First-principles data

At the DFT-r2SCAN level, monoclinic NbTa5 (space group P2/m, no. 10) (+1% biaxial strain in the (001) plane) shows a maximum first-shell bond length around niobium of 2.894 Å and a (001) out-of-plane strain of -1.072 %. According to DFT-PBE, orthorhombic SnHfSi4Ge6 (space group C222, no. 21) has a cell volume per atom of 24.4 Å^3/atom. According to PBE+D3(BJ), trigonal HfSe2 (hafnium(IV) selenide) (space group P-3m1, no. 164) (at 2 GPa) has a cell volume per atom of 23.0 Å^3/atom. According to PET-MAD-S 1.6+D3(BJ) (machine-learned potential), monoclinic ordered Ge0.75Si0.25O2 (space group P2/m, no. 10) (+2% biaxial strain in the (100) plane) has a cell volume per atom of 9.0 Å^3/atom. At the DFT-r2SCAN level, tetragonal ordered PbZr0.5Ti0.5O3 (space group P4mm, no. 99) shows a formation energy of -2.67 eV atom⁻¹. At the DFT-PBEsol level, orthorhombic GaCrF5 (space group Immm, no. 71) shows a computed electronic band gap of 0.00 eV. At the DFT-PBEsol level, trigonal PbSiGe2 (space group P3m1, no. 156) (-0.8% uniaxial strain along [1-100]) shows a unit cell dimension a of 4.140 Å, a unit-cell parameter c of 13.87 Å, a theoretical density of 6.102 g cm⁻³, an average nearest-neighbor distance of 2.488 Å, a shortest Si–X distance (X in the first shell) of 2.353 Å and a maximum first-shell bond length around silicon of 2.688 Å. According to rVV10, trigonal ReSnS3Se (space group P3m1, no. 156) (at 1 GPa) has a N(E_F) of 0.402 states/eV per atom, a DOS spin polarization near E_F of 77.28 % and a maximum site-projected spin moment of 0.826 μ_B. At the DFT-r2SCAN level, α-cobaltous sulfate (-1.2% biaxial strain in the (100) plane) shows a magnetization M of 0.50 μB per atom. According to PET-OMAD-S+D3(BJ) (machine-learned potential), trigonal ordered GaTe0.75Se0.25 (space group P3m1, no. 156) (+0.75% biaxial strain in the (0001) plane) has a cell volume per atom of 27.0 Å^3/atom. At the PBEsol+D3(BJ) level, orthorhombic ordered AlP0.25As0.75 (space group Pmm2, no. 25) (-2.4% biaxial strain in the (001) plane) shows a computed electronic band gap of 0.89 eV. According to rSCAN, cubic RhAl (rhodium aluminide) (space group Pm-3m, no. 221) (on the lattice of NiAl) has an average DOS within approximately ±0.2 eV of the Fermi level of 0.188 states/eV per atom and a mean Fermi speed of 7.209 10⁵ m/s. According to DFT-PBEsol, W3MoSe8 (space group P-6m2) has a m_h* (harmonic average over directions) of 0.946 m_0. According to DFT-PBEsol, monoclinic ordered W0.6Mo0.4 (space group C2/m, no. 12) (+3% shear strain between [001] and [010]) has an average DOS within approximately ±0.2 eV of the Fermi level of 0.519 states/eV per atom, a strain energy E_s of 5.799 meV/atom and a shear stress τ of 4.002 GPa. According to AM05, tetragonal ordered CdS0.5Se0.5 (space group P-4m2, no. 115) has a cell volume per atom of 26.7 Å^3/atom. At the DFT-PBE level, rhombohedral In2Sc5N7 (space group R-3m, no. 166) shows a m_h* (harmonic average over directions) of 0.406 m_0.